Calculated properties

Within DFT (r2SCAN), tetragonal Mn2Fe3PdNi4 [#99] is found to have a mean density of states in a window of roughly ±0.2 eV centred on EF of 0.648 states/eV per atom, a near-EF spin polarization of -56.55 % and a largest on-site spin moment of 3.829 μB. orthorhombic MnFePtNi [#47] was studied in DFT (LDA), where its net magnetization equals 0.0 Bohr magnetons per atom. monoclinic ordered Sc0.5Ga0.375Al0.125N [#6] was studied in PET-OMAD-S (machine-learned potential), where its atomic volume equals 12 Å^3/atom. monoclinic ordered NbWS3.5Se0.5 [#6] (uniaxial strain ∥ [100]: -2.4%) was studied in PBE+D3(BJ), where its longest Se bond length in the first coordination shell equals 2.572 angstrom and its average Poisson strain equals 0.425 %. SrRu2Mn2O9 [Cmcm] was studied in DFT (r2SCAN), where its net magnetization equals 1.0 Bohr magnetons per atom. orthorhombic ordered Ga0.125Al0.875N [#25] was studied in HSE06@PBE, where its theoretical bandgap equals 4.5 eV. Within DFT-PBEsol, an isolated sheet of ZrTiSeS3O2 (isotropic in-plane strain of +4%) is found to have a ⟨dNN⟩ of 2.070 angstrom, a separation of the outermost nuclei along the surface normal of 5.921 angstrom, a shortest O–neighbor distance in the first coordination shell of 1.723 angstrom and a longest O bond length in the first coordination shell of 1.849 angstrom. Within SevenNet-l3i5 (machine-learned potential), cubic SrTiO3 [#221] (constrained to the SrMnO3 lattice) is found to have a polycrystalline P-wave velocity of 8.312 km s⁻¹, a speed of sound (shear waves, polycrystal) of 4.593 km s⁻¹ and a Debye temperature from elastic constants of 672.1 K. When SrTiO3 (perovskite, Pm-3m) is measured, the longitudinal speed of sound is 8.03 km/s (isotropic aggregate). When unstrained SrTiO3 (perovskite, Pm-3m) is measured, the Debye temperature is 689.6 K (298 K, from elastic constants, from room-temperature elastic constants). When unstrained SrTiO3 (perovskite, cubic, Pm-3m) is measured, the transverse speed of sound is 4.778 km/s (298 K, Hill average of single-crystal constants, ultrasonic pulse).